CoSi2 (space group Fm-3m), cleavage along a (111) plane doped with Ru at Co sites, CaF2-type structure, Ru areal density 2.05 nm⁻² or 1 per 4 in-plane primitive cells, neutral supercell, cut between layers spaced 1.53 Å, Si outermost on both faces by DFT-r2SCAN => rigid separation energy (at a rigid opening of 0.25 Å) 0.400 J/m², rigid separation energy (at a rigid opening of 0.41 Å) 0.855 J/m², rigid separation energy (at a rigid opening of 0.45 Å) 0.971 J/m², rigid separation energy (at a rigid opening of 0.65 Å) 1.533 J/m², rigid separation energy (at a rigid opening of 0.9 Å) 2.118 J/m², rigid separation energy (at a rigid opening of 1.4 Å) 2.835 J/m²
Ir (space group Fm-3m), cleavage along a (111) plane doped with Fe at Ir sites, Fe coverage 3.91 atoms nm⁻² or 1 per 4 primitive 1×1 cells, no net cell charge, cleavage through a 2.22 Å interlayer gap by DFT-r2SCAN => rigid separation energy (rigidly separated, far apart) 5.214 J/m²
TiN (space group Fm-3m), cleavage along a (100) plane doped with B at N sites, areal density of B 2.79 per nm² (1 every 4 planar primitive cells), neutral cell, cut across a 2.12 Å interlayer gap, mixed Ti/N termination on each face by DFT-r2SCAN => rigid separation energy (at a rigid opening of 2.2 Å) 3.422 J/m², rigid separation energy (rigidly separated, far apart) 3.705 J/m²